* amorphous SiO₂ surface with an OH density of 4.1 nm⁻², reaction O-H* + MoF6 → O-MoF5* + HF at a full inhibitor layer of bis(dimethylamino)dimethylsilane (bound by SiMe2(NMe2)2 + H* → SiC4H12N* + C2H7N; 2.1 per nm²), less one molecule per cell,, A = 1.45 nm² per cell: rev-vdW-DF2//r2SCAN+rVV10 (remark: not checked against measurements; one patch of a glass that a learned potential made; the reference layer relaxed to a lower form; the slab has a lower form) transition-state energy (relative to the separated reactants) 0.69 eV, reaction energy (from the separated reactants to the adsorbed products) -0.12 eV, reaction energy (from the separated reactants to the separated products) 0.14 eV